Calculated properties

- amorphous SiO2 with 4.1 OH per nm², C atom (in C2H7O3Si; bonded to 3 H and O; one of 2 alike) of the adsorbed product of the step O-Si(OMe)3* + H2O → O-Si(OH)(OMe)2* + MeOH (earlier: Si(OMe)4 binds at O-H and loses OMe as MeOH), coverage 0.69 per nm²: HSE06 ΔSCF on r2SCAN+rVV10 geometries (remark: not checked against measurements; one small patch, and a learned potential made the glass; the surface is metastable, as it has a lower form; the product may have lower forms) core-level C 1s binding-energy shift (relative to C bonded to 3 H and O in gaseous Si(OMe)4) -0.07 eV
- bare monoclinic HfO2(001), Cl atom (bonded to Si, and to 2 Hf of the surface; one of 2 alike) of intact adsorbed SiCl4, coverage 0.95 per nm²: r2SCAN ΔSCF on r2SCAN+rVV10 geometries (remark: its lab check passed, but had no case like this; the surface is metastable, as it has a lower form; at best metastable, as a reacted form is lower) binding energy E_b of the chlorine 2p3/2 level with respect to the vacuum level of the surface without adsorbates (calibrated to one measured line) 204.66 eV